Simulation summary

amorphous phase of In-Ga-Zn-O with 5:1:6 cation stoichiometry, Zn atom (bonded to 4 O; 2.90 Å from the defect) at interstitial H (charge -1; as a hydroxyl; nearest metals Zn at 2.3 Å, Zn at 2.4 Å, Zn at 2.5 Å, In at 2.5 Å and Zn at 2.8 Å) | r²SCAN (remark: such values missed their lab check; a learned potential made the glass; it may ionize in a larger cell; metals trap two of the electrons, and in HSE06 such forms are almost never as stable as charge +1) | ⁶⁷Zn quadrupole coupling constant (C_Q): 28.4 MHz | electric field gradient asymmetry parameter: 0.27
Ga on Al's site near the interface of Al2O3 on Al0.25Ga0.75N(0001), 2.2 Å into the amorphous Al2O3 from interface 1, the Ga face, (0001), of Al0.25Ga0.75N against Al2O3, at a site bonded to 5 O | HISS (remark: one site in one model; shallow levels aren't counted) | stable charge state q for EF anywhere in the Al0.25Ga0.75N band gap: 0.00 e
w-Al0.67Sc0.33N(0001) capacitor (Mo(110) electrodes, shorted, V = 0), 8 cation planes thick, ordered alloy with zigzag chains of the rarer cation, bcc Mo strained to fit the film, abrupt single-domain model, with W in place of the metal of the electrode's first plane at its top interface | TASK on r2SCAN+rVV10 geometries (remark: not checked against measurements; such voltages were far off in lab checks, mostly with the wrong sign) | built-in potential Vbi (n-type Schottky barrier at the top electrode minus that at the bottom, at D = 0): 0.00 V
SiH3Cl* → SiH3* + Cl* on CoSi2(111), Si-terminated, 3.4 acac nm⁻² precoverage, 1.49 nm² cell, acac: acetylacetonate | r2SCAN+rVV10//rev-vdW-DF2 (remark: the same calculation in rev-vdW-DF2 missed its lab check on clean surfaces' barriers; the layer has a lower arrangement that the search missed; the surface itself rearranges; the layer rearranges into a higher form than its reference, and a lower one may exist; only an estimate, as no saddle converged; the clean surface's cell may differ in width; it binds differently on the clean surface) | ΔΔE_TS (covered − clean, each vs. gas phase): -0.01 eV